Calculated properties

Compound; Symmetry; System; Method; Remark; Result
Ni₂Pd₂Au₃In₂; P1; ordered, space group Cm; r2SCAN+rVV10; -; near-Fermi-level density of states (DOS, window half-width ≈ 0.4 eV) 0.532 states/eV per atom
Pt9AuSn2; P4/mmm; +2% biaxial strain in the (001) plane; r2SCAN+rVV10+SOC; -; near-Fermi-level density of states (DOS, window half-width ≈ 0.4 eV) 0.750 states/eV per atom
Mg₆MnAs₂; P-62m; P-62m ordered phase, 50% dissimilar pairs; DFT (PBEsol); -; "near-Fermi-level density of states (DOS, window half-width ≈ 0.4 eV) 0.601 states/eV per atom; spin polarisation of the electronic states near the Fermi level -54.18 %; largest local spin magnetic moment μ_spin 3.400 μB"
BaPbUCoO₆; P4/nmm; -; DFT (r2SCAN); doubtful; "near-Fermi-level density of states (DOS, window half-width ≈ 0.4 eV) 0.321 states/eV per atom; spin polarisation of the electronic states near the Fermi level 6.78 %"
Pt4Ag2InGa; P4/mmm; -; LAK; -; near-Fermi-level density of states (DOS, window half-width ≈ 0.4 eV) 0.265 states/eV per atom
MgPd₂Zn; Fm-3m; -; DFT (PBEsol); doubtful: the k-mesh, or the interpolation on it, may be too coarse; near-Fermi-level density of states (DOS, window half-width ≈ 0.4 eV) 0.338 states/eV per atom
YMn₂C₂; I4/mmm; moments aligned ferromagnetically; DFT (r2SCAN); doubtful: it relaxed to a cell whose proportions differ from the given one's by over 8%; "near-Fermi-level density of states (DOS, window half-width ≈ 0.4 eV) 0.452 states/eV per atom; spin polarisation of the electronic states near the Fermi level -27.31 %; largest local spin magnetic moment μ_spin 1.756 μB"
Hf₃Ta₄TiSi₄; Amm2; (001) plane strained biaxially by +2%, remaining dimensions unchanged; DFT (PBEsol); -; "near-Fermi-level density of states (DOS, window half-width ≈ 0.4 eV) 0.556 states/eV per atom; strain energy per atom 17.20 meV/atom; half-trace of the in-plane stress tensor (compression negative) 7.866 GPa"
CaV₂O₄; Cmcm; -; DFT (PBEsol); "not the ground state; doubtful"; "near-Fermi-level density of states (DOS, window half-width ≈ 0.4 eV) 0.494 states/eV per atom; ν (Hill average) 0.268; longitudinal sound speed in the polycrystalline material 8.685 km/s; vt (polycrystal) 4.887 km/s; Debye characteristic temperature from elastic data 754.1 K"
ZrIr₂SiGe; I4mm; -4.5% strain along [001], no Poisson relaxation; DFT (PBEsol); -; "near-Fermi-level density of states (DOS, window half-width ≈ 0.4 eV) 0.348 states/eV per atom; strain energy per atom 41.24 meV/atom; tension-positive uniaxial stress -19.27 GPa"
V2Ta3Nb2C7; R3m; +2.4% uniaxial strain along [0001]; DFT (r2SCAN); -; "near-Fermi-level density of states (DOS, window half-width ≈ 0.4 eV) 0.401 states/eV per atom; strain energy per atom 8.578 meV/atom; tension-positive uniaxial stress 10.68 GPa"
TaCo6Ti5; Cmmm; -; DFT (PBEsol); -; "near-Fermi-level density of states (DOS, window half-width ≈ 0.4 eV) 1.223 states/eV per atom; spin polarisation of the electronic states near the Fermi level 6.43 %; largest local spin magnetic moment μ_spin 0.717 μB"